Calculated properties

Compound; System; Theory; Remark; Log10 of the uptake rate on Mo(110) over that on Si3N4 (150 °C); Log10 of the uptake rate on Mo(110) over that on Si3N4 (250 °C); Log10 of the uptake rate on Mo(110) over that on Si3N4 (350 °C)
bare Mo(110) versus amorphous Si3N4 with surface densities of 4.3 nm⁻² NH2 and 4.3 nm⁻² NH; "initial uptake of tricarbonyl(cycloheptatriene)molybdenum after the inhibitor (dimethylamino)trimethylsilane (100 Pa; a full layer wherever it stays), under 10 Pa of precursor"; transition-state theory on r2SCAN+rVV10 (no better than guessing on published processes); "this method missed its lab check on sticking probabilities; first steps on ideal surfaces, not a film's selectivity; one patch of a glass that a learned potential made; the slab has a lower form; this approach missed its lab check on selectivity; uptake on Mo(110) is rough"; 9.3; 7.1; 5.6